First-principles data

## lithium palladium hydride LiPdH3 [Pm-3m, #221]
DFT-r2SCAN results
density of H s states at the Fermi level: 0.048 per eV per atom of any kind